Computed values

[r2SCAN meta-GGA] Sr₄ZrO₆ (R3̄c): shear modulus = 50 GPa, Young's modulus = 128 GPa